According to HSE06 ΔSCF on r2SCAN+rVV10 geometries, a surface O atom (bonded to H and Si, and to Ti of the adsorbate; 3.3 Å below the adsorbate-free surface's top heavy atom) beside intact adsorbed TiF4 on α-cristobalite SiO₂(101) with OSiMe3 and OH coverages of 2.4 and 2.4 nm⁻² (adsorption density 0.61 nm⁻²) (remark: its lab check passed, but had no case like this; one of several forms of this termination) has an O 1s BE (vs. E_vac of the adsorbate-free surface, one-point calibration to experiment) of 538.89 eV and a ΔBE(O 1s) vs. the substrate peak of 1.66 eV. At the PBEsol ΔSCF on r2SCAN+rVV10 geometries level, a surface O atom (bonded to H and Hf, and to Cr of the adsorbate; accepting an H bond from O; 0.1 Å above the adsorbate-free surface's top heavy atom) beside the adsorbed product of the step Cr(CO)6 → Cr(CO)5* + CO on hydroxylated monoclinic HfO2(-111), with 2.3 terminal OH and 2.3 bridging OH per nm² (coverage 0.76 per nm²) (remark: its lab check passed, but had no case like this; the product may have lower forms) shows an O 1s BE (vs. E_vac of the adsorbate-free surface, one-point calibration to experiment) of 536.55 eV and a ΔBE(O 1s) vs. the substrate peak of 1.20 eV. At the r2SCAN ΔSCF on r2SCAN+rVV10 geometries level, a surface O atom (bonded to 2 Zn, and to Ga of the adsorbate; 0.1 Å above the adsorbate-free surface's top heavy atom) beside the adsorbed product of the step O-H* + O-GaMe2* → (O)2GaMe* + CH4 (earlier: GaMe3 binds at O-H and loses Me as CH4) on hydroxyl-terminated wurtzite ZnO(0001) with bridging OH at a surface density of 5.6 nm⁻² (adsorption density 0.92 nm⁻²) (remark: its lab check passed, but had no case like this; the slab has an unscreened polarization field; the slab's own field lowers the top's lines by roughly 0.2 eV against the substrate's; the product may have lower forms) shows an O 1s BE (vs. E_vac of the adsorbate-free surface, one-point calibration to experiment) of 532.41 eV, a ΔBE(O 1s) vs. the substrate peak of -0.86 eV and an O 1s initial-state shift vs. the substrate line of -0.90 eV. According to PBEsol ΔSCF on r2SCAN+rVV10 geometries, a surface O atom (bonded to H and 2 Al, and to Zr of the adsorbate; donating 2 H bonds to O; level with the adsorbate-free surface's top heavy atom) beside the adsorbed product of the step O-H* + Zr(NEtMe)4 → O-Zr(NEtMe)3* + HNEtMe on hydroxylated α-Al₂O₃(0001) slab carrying 15.3 bridging OH groups per square nanometer of surface (adsorption density 0.73 nm⁻²) (remark: its lab check passed, but had no case like this; the product may have lower forms) has an O 1s BE (vs. E_vac of the adsorbate-free surface, one-point calibration to experiment) of 535.54 eV and a ΔBE(O 1s) vs. the substrate peak of 1.20 eV. At the HSE06 ΔSCF on r2SCAN+rVV10 geometries level, a surface O atom (bonded to H and Zr, and to Al of the adsorbate; 0.9 Å above the adsorbate-free surface's top heavy atom) beside intact adsorbed AlEt3 on hydroxylated monoclinic ZrO2(-111), with 4.5 bridging OH per nm² (coverage 0.75 per nm²) (remark: its lab check passed, but had no case like this; a bond of the surface opens) shows an O 1s BE (vs. E_vac of the adsorbate-free surface, one-point calibration to experiment) of 536.42 eV and a ΔBE(O 1s) vs. the substrate peak of 1.79 eV. According to PBEsol ΔSCF on r2SCAN+rVV10 geometries, a surface O atom (bonded to 4 La; 0.8 Å below the adsorbate-free surface's top heavy atom; one of 2 alike) beside reacted NF3 (split into NO (with O from the slab, on La and O) and 3 × F (on La)) on bare h-La₂O₃(0001) (adsorption density 0.83 nm⁻²) (remark: its lab check passed, but had no case like this; other products may be lower; a little less sure, as it converged slowly) has an O 1s BE (vs. E_vac of the adsorbate-free surface, one-point calibration to experiment) of 533.40 eV.